Computed values

gas-phase OA reaction Ir(hfac)(CO) + CH₃OH ⟶ IrH(CH₃O)(hfac)(CO), hfac: hexafluoroacetylacetonate / ωB97X-D3(BJ) / Hirshfeld charge of the iridium atom in the product 0.32 e